Computed values

| compound | symmetry | theory | remark | result |
|---|---|---|---|---|
| tetragonal TaNb<sub>2</sub>P<sub>3</sub> | #109 | r2SCAN | without LO-TO splitting | highest zone-center phonon 397 cm-1 |
| CsRbHfBr6 | I-4 | PET-MAD-S 1.6 (machine-learned potential) | - | formation energy -2.02 eV/atom |